Simulation summary

When (1-ethyl-1,4-cyclohexadiene)(ethylbenzene)ruthenium adsorbed on clean a-Al2O3 surface (slab cell with a surface area of 1.11 nm²) is calculated with r2SCAN+rVV10 (remark: crowded by its periodic images; includes a rearrangement of the surface; one patch of a glass that a learned potential made), the shortest distance from the molecule's Ru to the surface's Al is 2.59 Å, the elongation of the molecule's most stretched Ru-C bond on adsorption is 4 % and the net Bader charge of the adsorbed molecule is 0.13 e.